Computed values

r²SCAN gives Mg2Au9 (C2/m) a states at the Fermi level per eV per atom of its element (Au 5d) of 0.065.

r²SCAN gives ScNiRu2B (P4/mmm) an electrons per atom (filled shells, B 2p) of 2.6 and a band centre from the Fermi level (filled shells, B 2p) of -4.37 eV.

r2SCAN+rVV10 predicts that CsKLiCl3 (Cmcm) has an electron density of states mass of 0.46 m_e, an effective density of conduction states at 300 K of 7.8e+18 per cm³, a distance to the next conduction band of 0.86 eV, a hole mass of 5.6 m_e, a hole density of states mass of 6.9 m_e and an effective density of valence states at 300 K of 4.6e+20 per cm³.

r²SCAN gives La3CoC4 (C2/m) a mean Bader charge (La) of 1.46 e, a mean Bader charge (Co) of -0.24 e and a mean Bader charge (C) of -1.03 e.

r²SCAN predicts that NaAgZnCl4 (Imma) has an energy above hull of 14 meV/atom, a cohesive energy of 2.89 eV/atom and a density of 3.47 g/cm³.

r²SCAN gives Sc4CuAu2Zn (R-3m) (remark: metallic, and in good metals electrons carry most of the heat) a bulk over shear modulus of 2.33, a longitudinal sound speed of 4.55 km/s, a transverse sound speed of 2.38 km/s, a mean sound speed of 2.66 km/s, a Debye temperature of 299 K and a minimum lattice thermal conductivity of 0.74 W/(m K).

r²SCAN gives SrMg2Cu9 (P63/mmc) an interband ε2 (0.5 eV) of 135, an interband ε2 (0.75 eV) of 88, an interband ε2 (1 eV) of 44, an interband ε2 (1.25 eV) of 23, an interband ε2 (1.5 eV) of 14 and an interband ε2 (2 eV) of 9.5.

r²SCAN predicts that Rh4CuGa3 (R-3m) has a states at the Fermi level of 0.34 per eV per atom.

r²SCAN predicts that Ba2PdCuN (P4/mmm) has a volume of 23.6 Å³/atom.

r2SCAN+rVV10 shifted to the HSE06 gap predicts that CsCdRuCl6 (C2) has a calculated onset above band gap of 0.03 eV, an onset of direct absorption at 10 per μm of 3.96 eV, a direct absorption at 589 nm of 1.0 per μm and an efficiency of an ideal solar cell 0.5 μm thick by direct absorption of 10.4 %.

r²SCAN gives Sr2PtAg (P21/m) a width of hyperbolic range of 0.00 eV and a mean interband ε2 from 800 to 2500 nm of 14.

r2SCAN+rVV10 predicts that orthorhombic lead bromide has a mean Bader charge (Pb) of 1.24 e and a mean Bader charge (Br) of -0.62 e.

r²SCAN predicts that Ca2Ru2Ga2C (C2/m) has an electrons per atom (filled shells, Ru 4d) of 7.4, a band centre from the Fermi level (filled shells, Ru 4d) of -2.45 eV, an electrons per atom (filled shells, Ga 4s) of 1.3, a band centre from the Fermi level (filled shells, Ga 4s) of -6.41 eV, an electrons per atom (filled shells, Ga 4p) of 2.5 and a band centre from the Fermi level (filled shells, Ga 4p) of -2.10 eV.

r²SCAN gives SrRh2Si2 (I4/mmm) a field gradient Vzz (Sr) of -5.11 ×10²¹ V/m², a field gradient's asymmetry (Sr) of 0.00, a quadrupole coupling size (Sr) of 37.7 MHz, a highest NQR line (Sr) of 6.28 MHz, a field gradient Vzz (Rh) of -0.72 ×10²¹ V/m² and a field gradient's asymmetry (Rh) of 0.00.

r²SCAN predicts that ZrRh3Ge2 (P63/mmc) has a unscreened plasma energy of free electrons of 3.77 eV, a least unscreened plasma energy over polarisations of 2.13 eV, a lowest plasmon of 20.51 eV, a sunlight absorbed by an opaque piece of 48 %, a daylight through a 10 nm film of 27 % and a width of hyperbolic range of 0.00 eV.

r²SCAN gives LaFe2Ga3 (Cmcm) a formation energy of -0.37 eV/atom.